Computed values

- Cu3Au-type Sc3In: r²SCAN formation enthalpy -0.36 eV atom⁻¹